DFT results

crystal & space group & system & functional & remark & defect formation energy [eV] \\
\hline
Cd4HgZnS6 & #156 & neutral missing sulfur atom (V_S) (site 2 of 6), 36-atom simulation cell, with respect to the elemental phases & LDA & doubtful: it includes the strain energy of another functional's geometry & 3.34 \\
ordered Hf0.5Zr0.5S2 & - & neutral missing sulfur atom (V_S) (next to 1 Hf and 2 Zr) in a sheet, 24-atom simulation cell, with respect to the elemental phases & HSE & doubtful: it includes the strain energy of another functional's geometry & 3.71 \\
Cd5Zn2Se3Te4 & #1 & neutral missing tellurium atom (V_Te) (site 1 of 4), 28-atom simulation cell, with respect to the elemental phases & HSE & doubtful: it includes the strain energy of another functional's geometry & 2.62 \\
Ag3BiTe4 & #12 & neutral bismuth-on-silver antisite (Bi_Ag) (site 2 of 2), 24-atom simulation cell, with respect to the elemental phases & r²SCAN & - & -0.45 \\
Na3LuCl6 & #148 & neutral lutetium-on-sodium antisite (Lu_Na) (site 1 of 2), 30-atom simulation cell, with respect to the elemental phases & r²SCAN & - & 3.77 \\
SrHf2N3 & #71 & neutral missing nitrogen atom (V_N) (4-fold site), 30-atom simulation cell, with respect to the elemental phases & HSE & doubtful: it includes the strain energy of another functional's geometry & 3.95 \\
Fe2Hf3Si4 & C2/m & neutral Fe vacancy, 36-atom cell, from the pure elements & r²SCAN & doubtful: it includes the strain energy of another functional's geometry & 0.90 \\
InAlPSb & #8 & neutral missing aluminum atom (V_Al) (site 3 of 4), 32-atom simulation cell, with respect to the elemental phases & r²SCAN & - & 2.93 \\
YPt2Zn & #123 & neutral platinum-on-zinc antisite (Pt_Zn), 32-atom simulation cell, with respect to the elemental phases & r²SCAN & doubtful: it includes the strain energy of another functional's geometry & 0.21 \\
Ir2Ga & P2/m & neutral Ir vacancy (next to 2 Ga and 10 Ir), 24-atom cell, Ga-rich & r2SCAN+SOC & doubtful: it includes the strain energy of another functional's geometry & 1.25 \\
NaCl-type USb & - & neutral antimony self-interstitial (Sb_i), 32-atom supercell, Sb-rich conditions & SevenNet-l3i5 (machine-learned potential) & - & 2.66 \\
ZrSi2C3 & Pmm2 & neutral C-on-Si antisite (site 3 of 3), 24-atom cell, from the pure elements & GGA-PBEsol & - & 4.78 \\
TaCrGaC & #187 & neutral gallium-on-chromium antisite (Ga_Cr), 32-atom simulation cell, with respect to the elemental phases & r2SCAN+rVV10 & doubtful: it includes the strain energy of another functional's geometry & 1.95 \\
Ga3AlP3As & #6 & neutral gallium-on-phosphorus antisite (Ga_P) (next to 2 Al and 2 Ga), 32-atom simulation cell, with respect to the elemental phases & r2SCAN+SOC & - & 3.41 \\
Zr3SSe4Te & #156 & neutral tellurium-on-selenium antisite (Te_Se) (site 3 of 4), 36-atom simulation cell, with respect to the elemental phases & r²SCAN & doubtful: it includes the strain energy of another functional's geometry & 0.89 \\
BaMg2As2O8 & #148 & neutral missing oxygen atom (V_O) (4-fold site), 52-atom simulation cell, with respect to the elemental phases & GGA-PBEsol & - & 2.18 \\
BaHBr2 & #10 & neutral oxygen interstitial (O_i), 32-atom simulation cell, with respect to the elemental phases & TPSS & doubtful: it includes the strain energy of another functional's geometry & -2.36 \\
In5Al3P3As5 & #6 & neutral arsenic-on-phosphorus antisite (As_P) (next to 3 Al and 1 In), 32-atom simulation cell, with respect to the elemental phases & GGA-PBEsol & - & 0.11 \\
TiSn4S2Se8 & P3m1 & neutral S-on-Se antisite (site 4 of 8), 45-atom cell, from the pure elements & SCAN+rVV10 & doubtful: it includes the strain energy of another functional's geometry & -0.28 \\
MgNiSi3 & I4mm & neutral Si vacancy (5-fold site), 25-atom cell, from the pure elements & LDA & doubtful: it includes the strain energy of another functional's geometry & 1.49 \\
Mg7YZn5 & #8 & neutral missing zinc atom (V_Zn) (12-fold site), 26-atom simulation cell, with respect to the elemental phases & r2SCAN+rVV10 & - & 1.43 \\
Y4TeSe2 & #166 & neutral missing yttrium atom (V_Y) (6-fold site), 28-atom simulation cell, with respect to the elemental phases & HSE & doubtful: it includes the strain energy of another functional's geometry & 0.92 \\
ZrCo3Si2 & P6/mmm & neutral Co vacancy, 36-atom cell, from the pure elements & SOGGA11 & doubtful: it includes the strain energy of another functional's geometry & 1.37 \\
Ca2CrTaO6 & C2/m & neutral Cr vacancy, 40-atom cell, from the pure elements & SOGGA11 & not the ground state; doubtful: it includes the strain energy of another functional's geometry & 5.26 \\
LiSnS2 & #166 & neutral lithium self-interstitial (Li_i), 28-atom simulation cell, with respect to the elemental phases & MS2 & doubtful: it includes the strain energy of another functional's geometry & -1.53 \\
Ti6GaSn2 & #157 & neutral tin self-interstitial (Sn_i), 27-atom simulation cell, with respect to the elemental phases & LDA & doubtful: it includes the strain energy of another functional's geometry & 2.86 \\
Mo2RhPt & #123 & neutral missing molybdenum atom (V_Mo), 32-atom simulation cell, with respect to the elemental phases & PET-MAD-S 1.6 (machine-learned potential) & - & 2.22 \\
BaLa8Ir4 & #2 & neutral missing iridium atom (V_Ir) (site 1 of 2), 26-atom simulation cell, with respect to the elemental phases & r²SCAN & - & 2.45 \\
GaBNP & - & neutral missing gallium atom (V_Ga) in a sheet, 32-atom simulation cell, with respect to the elemental phases & GGA-PBEsol & - & 5.48 \\
Sn3Si5CGe7 & #8 & neutral missing germanium atom (V_Ge) (site 1 of 7), 48-atom simulation cell, with respect to the elemental phases & TM & doubtful: it includes the strain energy of another functional's geometry & 1.03 \\
In5Al & #65 & neutral hydrogen interstitial (H_i), 36-atom supercell, In-rich conditions & GGA-PBEsol & doubtful & 0.41 \\
KMgAgS2 & P2/c & neutral S-on-Ag antisite, 40-atom cell, from the pure elements & LDA & doubtful: it includes the strain energy of another functional's geometry & 1.01 \\